Simulation summary

- orthorhombic CrFe<sub>3</sub>Al<sub>2</sub>(021) surface (space group Cmmm), Fe termination above Al: DFT-r2SCAN work function 4.30 eV
- MoGa4 (space group Im-3m), (100) surface, ending in 4 Ga over Mo: DFT-r2SCAN work function 4.02 eV
- ZnMn2S4 (space group Fd-3m), (110) surface, ending in S over Mn: DFT-r2SCAN work function 5.51 eV
- Ca2InN (space group Cmcm), (010) surface, ending in In over In: DFT-r2SCAN work function 4.25 eV
- Ca2MnPt3Ge4 (space group P-4m2), (112) surface, ending in PtGe over Ca2MnPtGe2: DFT-r2SCAN work function 4.12 eV
- tetragonal Nb<sub>2</sub>FeB<sub>2</sub>(110) surface (space group P4/mbm), B termination above Nb<sub>2</sub>B<sub>2</sub>: DFT-r2SCAN work function 4.88 eV
- full-Heusler Ni<sub>2</sub>MnGe(111) surface, Ni termination above Ge: DFT-r2SCAN work function 4.18 eV
- tetragonal SrZn<sub>2</sub>Ge<sub>2</sub>(103) surface (space group I4/mmm), Zn termination above Ge: DFT-r2SCAN work function 3.85 eV
- tetragonal SrAu<sub>4</sub>Al<sub>8</sub>Si(001) surface (space group P4mm), half a layer of Sr termination above Au: DFT-r2SCAN work function 2.08 eV
- TbCu4Al8 (space group I4/mmm), (101) surface, ending in Al over Cu2Al2: DFT-r2SCAN work function 4.32 eV
- trigonal Hf<sub>2</sub>S(10-10) surface (space group P-3m1), half a layer of S termination above Hf: DFT-r2SCAN work function 4.27 eV
- TbRh2Si2 (space group I4/mmm), (101)-oriented surface, terminated by a half layer of Tb, with Rh beneath: DFT-r2SCAN work function 3.48 eV